- ordered AlP<sub>0.5</sub>As<sub>0.5</sub> (C2/m): LDA (remark: doubtful) harmonic mean of the directional hole effective masses 0.264 m_0
- ZrInGa2 (I-4m2): PBEsol lowest optical phonon frequency at Γ (imaginary shown as negative) 84.17 cm⁻¹, ab-plane electron-phonon resistivity at room temperature 11.43 μΩ cm, c-axis resistivity due to electron-phonon scattering at room temperature 12.72 μΩ cm, λ<sub>e</sub>-ph 0.235, electronic mean free path ℓ at room temperature 14.57 nm
- stannous telluride (Pnma), (100) in-plane biaxial strain of -3%, no out-of-plane cell relaxation: HSE06 near-Fermi-level density of states (DOS, window half-width ≈ 0.2 eV) 0.040 states/eV per atom
- anatase hafnium(IV) oxide: PBEsol lowest optical phonon frequency at Γ (imaginary shown as negative) 115.5 cm⁻¹
- B<sub>2</sub>BeC<sub>2</sub> (Pnnm): HISS calculated energy band gap 2.68 eV
- ZrPtGe (P63mc): HSEsol calculated energy band gap 0.00 eV
- CsHS<sub>3</sub> (P2<sub>1</sub>): PET-OMat-S (machine-learned potential) ΔH<sub>f</sub> -0.49 eV atom⁻¹
- CaGa<sub>3</sub>La<sub>2</sub> (P4/mmm): PBEsol single-crystal elastic constant C33 71.92 GPa, single-crystal elastic constant C44 37.56 GPa, Poisson's ratio (Hill) 0.283, longitudinal wave speed c<sub>L</sub> in a polycrystal 3.817 km/s, shear sound speed (polycrystalline) 2.098 km/s, Debye characteristic temperature from elastic data 238.6 K